| formula | system | method | remark | harmonic O-H stretch wavenumber [cm-1] | O-H bond length [Å] | Bader charge of H [e] |
|---|---|---|---|---|---|---|
| amorphous indium aluminum zinc oxide (In:Al:Zn = 3:1:2 in atomic ratio) with interstitial hydrogen | +1 charge, hydroxyl H on an O linked to Zn at 2.07, 2.19 Å and In at 2.24 Å, next O at 1.95 Å from H | r²SCAN | a learned potential made the glass; this method's wavenumbers just missed their lab check | 3576 | 0.973 | 0.59 |
| H_i in a-In-Ti-O (In:Ti = 5:1) | q = +1, H attached to an O that binds In at 2.22 Å, 2.28 Å and 2.49 Å, with the second-nearest O 1.77 Å from H | r²SCAN | a learned potential made the glass; this method's wavenumbers just missed their lab check | 3394 | 0.982 | 0.60 |
| a-SnO₂ with interstitial H | q = -1, H attached to an O that binds Sn at 2.16 Å and 2.24 Å, with the second-nearest O 1.89 Å from H | r²SCAN | a learned potential made the glass; this method's wavenumbers just missed their lab check | 3296 | 0.989 | 0.61 |
| amorphous indium silicon zinc oxide (In:Si:Zn = 3:1:2 in atomic ratio) with interstitial hydrogen | charge: +1, geometry: hydroxyl, O–Zn: 2.06 Å, O–In: 2.09 Å, H to next O: 1.82 Å | r²SCAN | a learned potential made the glass; this method's wavenumbers just missed their lab check | 3566 | 0.972 | 0.58 |
| amorphous indium tin zinc oxide (In:Sn:Zn = 4:1:1 in atomic ratio) with interstitial hydrogen | q = +1, H attached to an O that binds In at 2.15 Å, 2.29 Å and 2.32 Å, with the second-nearest O 1.77 Å from H | r²SCAN | a learned potential made the glass; this method's wavenumbers just missed their lab check | 3275 | 0.986 | 0.60 |